DFT results

With GGA-PBEsol, we obtain for intermetallic Zr2TiAg3 (P4/mmm) (fixed Zr2TiZn3 cell) a net moment of 0.11 μB per atom.

With LDA, we obtain for BaAl2HfO6 (R32) a mean electron mass of 0.53 electron masses.

Calculations on the europium sulfide EuS2 (P21/c) with GGA-PBEsol yield a net moment of 2.06 μB per atom.

Calculations on 1T-platinum(IV) sulfide (+4.5% [11-20]/[0001] shear strain) with r²SCAN (remark: doubtful) yield a hole mass (harmonic mean over directions) of 0.529 m_e.